[HSE] BaO3 in P-42_1m, no. 113: cell volume per atom = 14.6 Å3/atom
[r²SCAN] FeIr7 in Fm-3m, no. 225: cell volume per atom = 14.0 Å3/atom
[HSE] Bi2Mg4O9 in P-3c1, no. 165: cell volume per atom = 11.4 Å3/atom
[r²SCAN+U] Mg4VO5 in R-3m, no. 166: cell volume per atom = 9.4 Å3/atom